DFT results

Pt1 Ru1 (P6̄m2, #187), (112̄0) face, 6.9 Å film by DFT (LDA) -> density of electronic states g(E) within roughly 0.2 eV on either side of the Fermi level 1.550 states/eV per atom
L12 Mn3Sb (Pm-3m), (111) surface, 6.5 Å film by DFT (PBEsol) -> density of electronic states g(E) within roughly 0.2 eV on either side of the Fermi level 1.225 states/eV per atom, DOS spin polarization near E_F -9.93 %, max. atomic spin moment m_s 2.023 Bohr magnetons
Fe1 Pd5, (010)-oriented slab, about 11 Å thick by WC -> density of electronic states g(E) within roughly 0.2 eV on either side of the Fermi level 0.965 states/eV per atom, DOS spin polarization near E_F -24.01 %, max. atomic spin moment m_s 3.299 Bohr magnetons
La1 Ni2 Sc1 Si2 (P3̄m1, #164), (112̄0) face, 8.2 Å film by hybrid DFT (HSE06) -> density of electronic states g(E) within roughly 0.2 eV on either side of the Fermi level 0.262 states/eV per atom
Al2 Ru3 W1, (110)-oriented slab, about 8 Å thick ({110} on the underlying cubic axes), with Ga for the outermost Al by hybrid DFT (HSE06) -> density of electronic states g(E) within roughly 0.2 eV on either side of the Fermi level 0.408 states/eV per atom
Co1 Ni1 Ru1 (I4mm, #107), (100) face, 10.2 Å film by r²SCAN+rVV10 -> density of electronic states g(E) within roughly 0.2 eV on either side of the Fermi level 0.974 states/eV per atom, DOS spin polarization near E_F -23.50 %, max. atomic spin moment m_s 2.120 Bohr magnetons
Sr4ZnIn3 (P4/mmm), (110) surface, 8.3 Å film by hybrid DFT (HSE06) (remark: doubtful) -> density of electronic states g(E) within roughly 0.2 eV on either side of the Fermi level 0.689 states/eV per atom
ZrPd2Ag (P4/mmm), (110) surface, 9.7 Å film by DFT (PBEsol) -> density of electronic states g(E) within roughly 0.2 eV on either side of the Fermi level 0.440 states/eV per atom
Co1 Fe4 Pt3 (I4/mmm, #139) by DFT (r2SCAN) -> density of electronic states g(E) within roughly 0.2 eV on either side of the Fermi level 0.800 states/eV per atom, DOS spin polarization near E_F -69.04 %, max. atomic spin moment m_s 3.247 Bohr magnetons
Nb2 S8 Sn1 Ti1 (Cm, #8), 2D sheet, 2 layers by r²SCAN+D3(BJ) -> density of electronic states g(E) within roughly 0.2 eV on either side of the Fermi level 0.382 states/eV per atom
Ba1 Ni3 (R3̄m, #166), (112̄0) face, 10.2 Å film by DFT (r2SCAN) (remark: doubtful: the cells may be in different spin or electronic states, so their differences needn't come from the stated change) -> density of electronic states g(E) within roughly 0.2 eV on either side of the Fermi level 1.126 states/eV per atom
Mo3 Ta1 Ti1 (Fmm2, #42), (010) face, 6.8 Å film by r²SCAN+SOC (remark: doubtful: the average over energy may be far from the value at the Fermi level itself, and can even change the other way) -> density of electronic states g(E) within roughly 0.2 eV on either side of the Fermi level 1.076 states/eV per atom